Calculated properties

Calculations on a Zn atom (neighbours O at 1.90, 1.93 and 2.11 Å; H at 1.55 Å; nearest metal Zn at 2.55 Å; 1.55 Å from the defect) at an O vacancy with one H 3.5 Å away (charge -1; as H on metal; the missing O was bonded to 1 In and 3 Zn; the metals nearest to the vacant site are Zn at 1.5 Å, Zn at 2.0 Å, Zn at 2.1 Å, In at 2.1 Å and In at 3.5 Å) in amorphous InZnO_x (In/Zn = 1/3) with LAK ΔSCF on r2SCAN geometries (remark: not checked against measurements; a learned potential made the glass; it may ionize in a larger cell; metals trap two of the electrons, and in HSE06 such forms are almost never as stable as charge +1; without the cell's charged background, about 0.2 eV higher per unit of positive charge) yield a Zn 2p binding energy relative to the average for zinc in the defect-free film of 0.22 eV. Calculations on the etch step *Ni + *Br → NiBr(g) (the Ni is an adatom, and takes Br from the terrace) on Ni(111) whose terrace holds 1.2 Br atoms per nm² (0.83 nm² surface cell) with rev-vdW-DF2//r2SCAN+rVV10 (remark: not checked against measurements; its electronic state is in doubt; the open-shell product is less sure) yield a ΔEr for forming the separated products of 3.45 eV and an energy of the desorbed gaseous product relative to its adsorbed state of 3.51 eV. With HSE06 on r2SCAN+rVV10 geometries, we obtain for F in place of O at the 180° domain wall on (100) in tetragonal BaTiO3 (with a and b clamped to SrTiO3, charge +1, defect at (0.5, 0.5, 0) of the non-polar parent's cell, one defect per 65 Å² of wall) (remark: not checked against measurements; the defect partly reverses its neighbours; uncorrected for its images' field, which can attract the wall) an Eb to the domain wall (positive if attractive) of 0.033 eV and an abs(E_domain 1 − E_domain 2) of the defect of 0.000 eV. With r2SCAN-D4/SMD//B3LYP-D4, we obtain for neutral Ga–As bond hydrolysis in Ga(OH)2(H2O)–AsH2 (GaAs cluster model) in water (no extra explicit waters, [etchant] = 1 mol/L, by hydrolysis) (remark: this method missed its lab check; includes the metal's uptake of water; the metal may hold too few waters) a G_rel(TS2) at 25 °C (Ga–As bond rupture, isolated reactants = 0) of 28.2 kJ mol⁻¹. Calculations on Sc at the coincidence interface of Cu(111) with β-Si3N4(0001) (one solute atom per 0.50 nm², matched at 9:1 surface cells, rotated by 0°, Si3N4 strained by -0.3% and -0.3%) with r2SCAN (remark: this method missed its lab check; an idealized interface, with no sites tried inside the Si3N4; the conductor would break within itself first; the fracture surfaces are metastable; includes a transfer of charge that parted faces wouldn't have) yield a solute-induced change in the work of separation per solute atom in the Rice-Wang model, solute on the Si3N4 side after fracture (negative = embrittling) of -1.08 eV and a solute-induced change in the work of separation per unit area, with the solute left on the Si3N4 fracture surface of -0.35 J/m2. With r2SCAN+rVV10, we obtain for the reaction Si-O + HF → Si-F + H-O of one molecule with one Si-O bond in amorphous La2Si2O7 (at one 1.61 Å bond picked as typical, with the attacked Si bonded to 4 O, and the leaving O to 1 Si and 3 La at angles of 94°, 96° and 145° to the bond) (remark: this method missed its lab check on reaction energies; a learned potential made the glass; other bonds change too; the search is unsure in glasses with a metal; the attacked bond doesn't fully break) a ΔrG at 25 °C and gas partial pressures of 1 bar each of 1.00 eV, a ΔrG at 400 °C and gas partial pressures of 1 bar each of 1.60 eV and a ΔrG at 900 °C and gas partial pressures of 1 bar each of 2.38 eV. With TASK on r2SCAN+rVV10 geometries, we obtain for a short-circuited Mo(110)/ZrO2(001)/Mo(110) capacitor with a polar Pca2_1 film (8 cation planes thick, bcc Mo strained to fit the film, abrupt single-domain model, polarization counted from cubic fluorite, with 1/2 H added for each outermost cation at its top interface, at the top electrode) (remark: the same calculation in r2SCAN+rVV10 missed its lab check; includes any change in the interface's bonding) a switching-induced shift of the electron injection barrier (P away from minus toward the electrode) of 0.26 eV. With HSE06 ΔSCF on r2SCAN+rVV10 geometries, we obtain for a Cl atom (in Cl3Zr; bonded to Zr, and to In of the surface; one of 2 alike) of reacted ZrCl4 (split into Cl3Zr (on In and O) and Cl (on In)) on clean (111) facet of bixbyite-structured In2O3 (adsorbed at an areal density of 0.56/nm²) (remark: not checked against measurements; other products may be lower) a Cl 2p3/2 BE shift (reference: Cl attached to Zr in ZrCl4 vapor) of -2.23 eV. With r2SCAN+rVV10 on rescaled rev-vdW-DF2 geometries, we obtain for N at a subsurface interstitial site of Mo(100) (1.3 N atoms/nm², lowest-energy site within 2.15 Å below the surface) (remark: the same calculation in rev-vdW-DF2 missed its lab check on pure metals; run without spin, though it may be magnetic) a nitrogen absorption energy (gas reference: NH3 minus 3/2 H2, negative for exothermic uptake) of 0.62 eV. With r2SCAN-D4//ωB97X-D3(BJ), we obtain for the gas-phase protolysis MoCp2Cl2 + HI → MoCpCl2I + CpH (remark: the same calculation in ωB97M-V missed its lab check on transition metals' reaction enthalpies) a 298 K reaction enthalpy of 13.4 kJ mol⁻¹. Calculations on the band of the skeletal bend at Si bonded to two C, N and O (mixed with the skeletal bend at N bonded to two C and Si; In-O stretch of OH bonded to Ga and In; one mode per cell) at the reacting site before the step O-H* + O-SiMe2(NMe2)* → (O)2SiMe2* + HNMe2 (earlier: SiMe2(NMe2)2 binds at O-H and loses NMe2 as HNMe2) on amorphous InGaZnO4 surface with 6.9 OH groups per nm² (cell area 1.2 nm²) with rev-vdW-DF2 (remark: such values missed their lab check in r2SCAN+rVV10; one small patch, and a learned potential made the glass; less sure, as it couples to atoms that were held) yield a harm. freq. of 352 cm^-1. With DD-PBE0 on HSE06 geometries, we obtain for Mo replacing Al (Mo_Al) in wurtzite AlN (charge +2, spin 1/2, about Cs symmetry, nucleus: Al with 4 N at 1.85 to 1.95 Å, 3.17 Å from the atom with the most spin, mean of 2 alike) (remark: the isotropic part lacks core polarization) a ²⁷Al Fermi contact coupling A_iso of 16.3 MHz and a ²⁷Al anisotropic hyperfine constant b (A∥ = a + 2b) of 1.60 MHz. Calculations on a Zn atom (with a share of the trapped electrons; neighbours O at 1.86, 1.92 and 1.93 Å; nearest metal Zn at 2.81 Å; 3.41 Å from the defect) at an O vacancy (charge 0; the missing O was bonded to 4 Zn; nearest metals Zn at 1.6 Å, Zn at 1.7 Å, Zn at 1.8 Å, Zn at 2.0 Å and Zn at 3.4 Å) in amorphous InZnO_x (In/Zn = 1/5) with r2SCAN (remark: such values missed their lab check; a learned potential made the glass) yield a ⁶⁷Zn quadrupolar coupling constant C_Q of 54.6 MHz and an EFG tensor asymmetry of 0.22. Calculations on La on Hf's site in HfZrO4 (Pc) (net spin 3 μB at charge +2 and 2 μB at charge +1) with DD-r2SCAN (remark: the same atoms are lower as another defect; the spin is unsure; from an extrapolated curve; such values missed their lab check) yield a ΔE_rel at q = +2, initial geometry q = +1 of 1.13 eV and a mean number of phonons emitted (Huang–Rhys factor) on relaxing in charge state +2 from the charge +1 geometry of 34. With PBEsol, we obtain for Si grain-boundary diffusion in the (20-21)[1-210] symmetric tilt GB of HCP Ru (remark: the same calculation in r2SCAN missed its lab check) a Q along [1-210] (formation + migration) of 3.15 eV, a Q along [10-1-4] (formation + migration) of 4.44 eV, an activation energy in the easiest direction minus the bulk value of -1.47 eV and a Qgb,min − Q_bulk + E_seg of -2.15 eV. Calculations on SiH3N(CH3)2 adsorbed on Si-terminated C54-TiSi2(111) precovered with 8.8 CH3 per nm² (1.36 nm² cell) with RPBE//rev-vdW-DF2 (remark: the same calculation in rev-vdW-DF2 missed its lab check on clean surfaces; the surface itself rearranges; an adsorbed state may be short-lived; it may split as it lands; may include a further rebuilding of the surface) yield a binding energy to the surface (negative if bound) of 0.22 eV. With rev-vdW-DF2, we obtain for Al(EtCp)Cl2 adsorbed on Al/Ru-terminated RuAl(110) (remark: an adsorbate's ring lies on the surface, and has nearly left its metal) an intra-adsorbate Al–Cl bond length of 2.21 Å. Calculations on Hf replacing Zr complexed with Si replacing Zr (Hf_Zr–Si_Zr) in monoclinic O2Zr (charge -1, spin 1/2, about C1 symmetry, nucleus: O with 3 Zr at 2.08 to 2.18 Å, 2.69 Å from the atom with the most spin) with HSE06 yield an isotropic hyperfine parameter a for ¹⁷O of -25.1 MHz, an anisotropic ¹⁷O hyperfine coupling constant b (A∥ = a + 2b) of -3.50 MHz, a CQ(¹⁷O) of 0.90 MHz, an asymmetry parameter of the electric-field-gradient (EFG) tensor of 0.49, a spin density integrated over the atom's Voronoi cell of 0.038 electrons and a site-projected net spin of s character (PAW sphere) of 0.003 electrons. Calculations on In replacing Al (In_Al) in α-Al2O3 (total spin moment of 0 μB in the 0 charge state and 1 μB in the -1 charge state) with r2SCAN (remark: one charge is never the lowest (negative U); such energies were too low in their lab check) yield a vertical optical transition energy for electron ionization at q = -1 of 2.07 eV and a vertical luminescence energy for valence-band hole capture, initial defect charge -1 of 5.08 eV. Calculations on the V_O+H complex in a-InScO with In:Sc = 5:1 with HSE06 (remark: a learned potential made the glass; not checked against measurements; the RPA puts such levels lower in energy; some of its traps are shallow in r2SCAN, and may ionise in a larger cell; leaves out sites that trap nothing; at some sites another trap is over 1 eV lower) yield a site-to-site standard deviation of the +1/-1 thermodynamic transition level of 0.34 eV and a spread (1σ) of the +1/-1 defect transition level over sites, once any downhill hop has occurred in each charge state of 0.10 eV. Calculations on solid Fe(C14H8F6) (C14H8F6 has SMILES FC1(F)C(F)(F)C(F)([c-]2cccc2)C1(F)[c-]1cccc1) (molecular crystal, space group P21/c, 4 formula units per primitive cell) with r2SCAN+rVV10//rev-vdW-DF2 (remark: the same calculation in rev-vdW-DF2 missed its lab check on differences between like compounds; melting and decomposition are ignored) yield a log10 of the vapor pressure in Pa at 25 °C of -3.9, a log10 of the vapor pressure in Pa at 50 °C of -2.4, a log10 of the vapor pressure in Pa at 100 °C of 0.0, a log10 of the vapor pressure in Pa at 150 °C of 1.9 and a temperature giving 1 Torr saturation vapor pressure over the solid of 432 K. With r2SCAN+rVV10, we obtain for the reaction Si2H6(g) → Si2H5* + H* (dissociative adsorption; Si2H5 goes to the Ge atom and H to the Si atom) at the two atoms of one dimer (bare Si and bare Ge) on clean Si0.5Ge0.5(001)-(2×1) at the in-plane lattice constant of Si (−2.0% strain) (2.36 nm² surface cell) (remark: one random arrangement of the alloy) a ΔZPE‡ (transition state minus adsorbed state) of 0.00 eV, a ZPE(TS) − ZPE(separated reactants) of -0.01 eV, a zero-point energy correction to the adsorption energy before reaction of -0.01 eV and a ZPE correction to the reaction energy, separated reactants → product of 0.03 eV. With LC-ωPBE-D3(BJ)/SMD//B3LYP-D4, we obtain for the aqueous cleavage of the In-As bond of In(OH)2(H2O)-AsH2 (a cluster model of InAs) by HCl (3 further explicit waters, etchant at 1 mol/L, its parts already together, a path on which the metal first binds the new group) (remark: this method missed its lab check; in ωB97M-V/SMD it lies below a neighboring minimum, so is no barrier from that side; includes the metal's uptake of water; the metal may hold too few waters) a free energy of the third transition state (In-As bond breaking) with respect to the isolated reactants at 25 °C of -30.1 kJ mol⁻¹. With rev-vdW-DF2, we obtain for the transition state for diffusion of N into the W(100) surface (1.2 N atoms/nm², between its most stable site up to 2.15 Å deep and that 2.15 to 4.3 Å deep) a N z-coordinate relative to the top atoms of the clean slab (positive towards vacuum) of -2.77 Å, a r(N–nearest W) of 1.96 Å and a Bader net atomic charge Q(N) of -1.42 e.